Computed values

Q: What does PBEsol give for ordered RuCo₄In₂.₅Ga₀.₅ (I4/mmm)?
A: The D(E) averaged from about 0.4 eV below to about 0.4 eV above EF is 0.950 states/eV per atom, the degree of spin polarisation around EF is -24.68 % and the max. atomic spin moment ms is 1.354 μ_B.

Task: estimate the GAM result for SbGa₅N₅As (P3m1).
Answer: D(E) averaged from about 0.4 eV below to about 0.4 eV above EF 0.078 states/eV per atom

Q: What does r²SCAN give for copper molybdate (CuMoO₄) (P4/nbm)?
A: The D(E) averaged from about 0.4 eV below to about 0.4 eV above EF is 0.524 states/eV per atom, the degree of spin polarisation around EF is -87.10 % and the max. atomic spin moment ms is 0.611 μ_B.

Q: What does LDA give for C₁₂H₁₂Cl₄AuN₂ (P-1)?
A: The D(E) averaged from about 0.4 eV below to about 0.4 eV above EF is 0.125 states/eV per atom.

Task: estimate the PBEsol result for Pd₃Co₂ (Cmmm) (spins 120° spiral).
Answer: D(E) averaged from about 0.4 eV below to about 0.4 eV above EF 1.653 states/eV per atom, max. atomic spin moment ms 1.693 μ_B and energy referenced to the solution from a parallel initial spin alignment 264.0 meV per Co atom

Task: estimate the rVV10 result for CsCl-type CoSi (Pm-3m) (spins alternating (110) planes).
Answer: D(E) averaged from about 0.4 eV below to about 0.4 eV above EF 0.848 states/eV per atom, max. atomic spin moment ms 0.000 μ_B and total energy with respect to the ferromagnetically initialised solution 20.27 meV per Co atom

Task: estimate the revTPSS result for WCrO₆ (P4/nmm).
Answer: D(E) averaged from about 0.4 eV below to about 0.4 eV above EF 0.122 states/eV per atom

Q: What does r²SCAN give for LaY2O4 (Cmcm) (+1.5% biaxial strain in the (001) plane, other dimensions held) (remark: doubtful: the average over energy may be far from the value at the Fermi level itself, and can even change the other way)?
A: The D(E) averaged from about 0.4 eV below to about 0.4 eV above EF is 0.242 states/eV per atom.

Q: What does HISS give for ordered NbMo₂.₅W₂.₅ (P2/c) (-0.5% biaxial strain in the (001) plane)?
A: The D(E) averaged from about 0.4 eV below to about 0.4 eV above EF is 0.329 states/eV per atom, the elastic strain energy is 1.463 meV per atom and the mean in-plane normal stress in the tension-positive convention is -3.088 GPa.

Task: estimate the r²SCAN result for VCoCd₂ (P4/mmm).
Answer: D(E) averaged from about 0.4 eV below to about 0.4 eV above EF 0.690 states/eV per atom, degree of spin polarisation around EF -40.24 % and max. atomic spin moment ms 2.534 μ_B

Q: What does r²SCAN give for CrPt6Au (P4/mmm) (no spin)?
A: The D(E) averaged from about 0.4 eV below to about 0.4 eV above EF is 1.190 states/eV per atom and the energy referenced to the state obtained from a ferromagnetic (FM) initial guess is 1027 meV per Cr atom.

Q: What does r²SCAN give for HfMn₂Ga₅ (I4/mmm) (no spin)?
A: The D(E) averaged from about 0.4 eV below to about 0.4 eV above EF is 1.014 states/eV per atom and the energy relative to the FM-initialized state is 1202 meV per Mn atom.

Task: estimate the r2SCAN+rVV10 result for Ni3Ag6In2 (C2/m).
Answer: D(E) averaged from about 0.4 eV below to about 0.4 eV above EF 0.500 states/eV per atom

Task: estimate the PBEsol result for Ru₆Al₂GaB₆ (C2/m) (on the lattice of Fe6Al2GaB6).
Answer: D(E) averaged from about 0.4 eV below to about 0.4 eV above EF 0.495 states/eV per atom

Task: estimate the PBEsol result for Mg₂Pd₅Ag₃Au₂ (Cm) (at 7.5 GPa).
Answer: D(E) averaged from about 0.4 eV below to about 0.4 eV above EF 0.361 states/eV per atom

Q: What does SOGGA give for ordered CdSnSe₁.₇₅Te₀.₂₅ (Pmm2) (on the lattice of Cd4Zn4Se7Te)?
A: The D(E) averaged from about 0.4 eV below to about 0.4 eV above EF is 0.317 states/eV per atom.

Task: estimate the vdW-DF3-opt1 result for Zr₂WTi₂C₅ (R-3m) (at 16 GPa).
Answer: D(E) averaged from about 0.4 eV below to about 0.4 eV above EF 0.254 states/eV per atom

Q: What does BEEF-vdW give for LuPdAl (Pnma)?
A: The D(E) averaged from about 0.4 eV below to about 0.4 eV above EF is 0.466 states/eV per atom.

Q: What does mBEEF give for Mo4ReS9Te (Cm) (-2.4% biaxial strain in the (001) plane)?
A: The D(E) averaged from about 0.4 eV below to about 0.4 eV above EF is 0.450 states/eV per atom, the degree of spin polarisation around EF is 13.80 % and the max. atomic spin moment ms is 0.361 μ_B.

Task: estimate the r²SCAN result for GeV₅C₅Sn (Pmm2).
Answer: D(E) averaged from about 0.4 eV below to about 0.4 eV above EF 0.646 states/eV per atom, degree of spin polarisation around EF 22.61 % and max. atomic spin moment ms 1.659 μ_B

Task: estimate the WC result for ordered Hf₁.₅Ti₀.₅BiAs (P-6m2).
Answer: D(E) averaged from about 0.4 eV below to about 0.4 eV above EF 0.377 states/eV per atom

Q: What does r2SCAN+SOC give for WCr2PtP (P4/mmm)?
A: The D(E) averaged from about 0.4 eV below to about 0.4 eV above EF is 0.958 states/eV per atom, the max. atomic spin moment ms is 2.967 μ_B and the largest single-atom μ_orb (magnitude) is 0.014 μ_B.

Task: estimate the BLYP result for TiNiSi-type TiPtGe (-0.75% biaxial strain in the (001) plane) (remark: doubtful: the average over energy may be far from the value at the Fermi level itself, and can even change the other way).
Answer: D(E) averaged from about 0.4 eV below to about 0.4 eV above EF 0.477 states/eV per atom

Q: What does r²SCAN give for Nb4Mo8IrRh3 (Cm) (+3% biaxial strain in the (001) plane, other dimensions held)?
A: The D(E) averaged from about 0.4 eV below to about 0.4 eV above EF is 1.065 states/eV per atom, the elastic strain energy is 50.22 meV per atom and the mean in-plane normal stress in the tension-positive convention is 15.66 GPa.